PaAl₂ (I4₁/amd, #141); r²SCAN; modulus of rigidity (G) 45.9 GPa; Young's modulus of elasticity 118 GPa
RhBe (Pm-3m); PBE; modulus of rigidity (G) 105 GPa; Young's modulus of elasticity 270 GPa
CaCuP (P6₃/mmc, #194); r2SCAN+rVV10; modulus of rigidity (G) 59 GPa; Young's modulus of elasticity 144 GPa
W₈B₂C₇ (R3̄m, #166); r²SCAN; modulus of rigidity (G) 286.7 GPa; Young's modulus of elasticity 691 GPa
LiU₆Be₂ (P6/mmm, #191); r²SCAN; modulus of rigidity (G) 176 GPa; Young's modulus of elasticity 387 GPa
RbBiMgPdO6 (P312); r2SCAN+rVV10; modulus of rigidity (G) 27 GPa; Young's modulus of elasticity 68 GPa
BaRu5P3 (Cmcm); PBE; modulus of rigidity (G) 65 GPa; Young's modulus of elasticity 173 GPa
LaMgAl (Pnma), no spin; r²SCAN; modulus of rigidity (G) 28.9 GPa; Young's modulus of elasticity 72.3 GPa